{"compound": "(SOF3)(AsF6)", "space_group": "Pnma", "method": "hybrid DFT (HSE06)", "calculated minimum direct band gap [eV]": 7.35}
{"compound": "La3FeInS7", "space_group": "P63, #173", "method": "DFT (r2SCAN)", "calculated VBM–CBM gap [eV]": 0.8}
{"compound": "cadmium thiochromite thiospinel", "method": "DFT (r2SCAN)", "calculated minimum direct band gap [eV]": 1.43}
{"compound": "(31-2) YZr4N4 surface", "space_group": "C2/m, #12", "method": "DFT (r2SCAN)", "work function Φ [eV]": 2.6}